Calculated properties

| Compound | Space group | System | Method | Remark | Result |
|---|---|---|---|---|---|
| GaMn | P213 | - | PBEsol+DMFT | - | maximum dynamically screened moment of a d shell in the paramagnetic state 2.918 μ_B; maximum short-time (τ = 0) d-shell moment 3.232 μ_B |
| CoMnZn4 | P4/mmm | -3% axial strain along [100] at fixed cross-section | PBEsol+DMFT | - | maximum dynamically screened moment of a d shell in the paramagnetic state 2.654 μ_B; maximum short-time (τ = 0) d-shell moment 3.005 μ_B |
| CoCuTa10 | C2/m | - | PBEsol+DMFT | - | maximum dynamically screened moment of a d shell in the paramagnetic state 0.519 μ_B; maximum short-time (τ = 0) d-shell moment 1.558 μ_B; ratio of the quasiparticle effective mass to the band mass 1.202 |
| BaMn2Sn2 | I4/mmm | +2.25% shear deformation between [100] and [001] | PBEsol+DMFT | - | maximum dynamically screened moment of a d shell in the paramagnetic state 3.763 μ_B; maximum short-time (τ = 0) d-shell moment 3.853 μ_B |
| FeNi3 | I4/mmm | - | PBEsol+DMFT | - | maximum dynamically screened moment of a d shell in the paramagnetic state 2.462 μ_B; maximum short-time (τ = 0) d-shell moment 2.709 μ_B |
| Ba2O4V | I4/mmm | - | PBEsol+DMFT | - | maximum dynamically screened moment of a d shell in the paramagnetic state 0.965 μ_B; maximum short-time (τ = 0) d-shell moment 1.558 μ_B |
| Li3NbS3Te | R3m | ε_biax = -1% in the (0001) plane | PBEsol+DMFT | - | maximum dynamically screened moment of a d shell in the paramagnetic state 0.000 μ_B; maximum short-time (τ = 0) d-shell moment 1.668 μ_B |
| B2 MnPd | - | ε_biax = +1% in the (110) plane | PBEsol+DMFT | not the ground state | maximum dynamically screened moment of a d shell in the paramagnetic state 3.987 μ_B; maximum short-time (τ = 0) d-shell moment 4.062 μ_B |
| Fe2MnTi3 | P4/mmm | pressure: 2 GPa | PBEsol+DMFT | - | maximum dynamically screened moment of a d shell in the paramagnetic state 0.478 μ_B; maximum short-time (τ = 0) d-shell moment 1.937 μ_B; ratio of the quasiparticle effective mass to the band mass 1.425 |
| AsPS6Ti | R3 | - | PBEsol+DMFT | - | maximum dynamically screened moment of a d shell in the paramagnetic state 0.004 μ_B; maximum short-time (τ = 0) d-shell moment 1.438 μ_B |
| BrCl5MnRb2 | I4mm | - | PBEsol+DMFT | - | maximum dynamically screened moment of a d shell in the paramagnetic state 3.274 μ_B; maximum short-time (τ = 0) d-shell moment 3.483 μ_B |
| MoSiGe | P3212 | - | PBEsol+DMFT | - | maximum dynamically screened moment of a d shell in the paramagnetic state 0.000 μ_B; maximum short-time (τ = 0) d-shell moment 1.695 μ_B |